Computed values

* Ni2CuSi2 in C2/c: r²SCAN average volume per atom 11.9 Å^3/atom
* LaCo2AlO5 in P63/mmc: r2SCAN+U average volume per atom 13.0 Å^3/atom
* ZrNiP in P-6m2: r2SCAN+rVV10 average volume per atom 14.6 Å^3/atom
* Sr2La2NbAs5 in Pmc21, NM calculation: r²SCAN average volume per atom 28.9 Å^3/atom
* CaCrSi2O6 in C2/c: r2SCAN+U average volume per atom 11.5 Å^3/atom
* BiSc2Se5 in R-3m: r2SCAN+rVV10 average volume per atom 26.0 Å^3/atom
* LiInGeAs in R-3m: r2SCAN+rVV10 average volume per atom 22.5 Å^3/atom
* Sc2HfN in R-3m: r²SCAN average volume per atom 17.4 Å^3/atom